Compound, System, Functional, Remark, Quadrupole coupling C_Q of ⁶⁷Zn [MHz], Field-gradient asymmetry η
amorphous phase of InGaZnO4 (3 K/ps quench), "Zn atom (bonded to 4 O; 2.12 Å from the defect) at an O vacancy (charge +2; the missing O was bonded to 1 Ga and 2 Zn; nearest metals Ga at 2.0 Å, Zn at 2.1 Å, Zn at 2.7 Å, Ga at 3.1 Å and Ga at 3.1 Å)", r2SCAN, "such values missed their lab check; a learned potential made the glass; the structure isn't a minimum in HSE06; includes a lasting rearrangement of the glass; the sign means little, as η is near 1", 14.5, 0.98